Task: estimate the DFT (r2SCAN) result for KNbSe3 in R3m (at 3 GPa).
Answer: change in volume -5.991 %